First-principles data

Crystal & Space group & Theory & Remark & Net moment [μB per atom] \\
\hline
Sr(C$_{3}$HO$_{4}$N$_{4}$)$_{2}$·4H$_{2}$O & C2/c & r2SCAN+rVV10 & - & 0.00 \\
AsO$_{5}$V & P2$_{1}$/c & r²SCAN & - & 0.00 \\
SmPd2Si & Pnma & r²SCAN & 4f moments left out & 0.00 \\
Ca$_{7}$Ge$_{3}$N$_{2}$ & I4/mmm & r²SCAN & - & 0.00 \\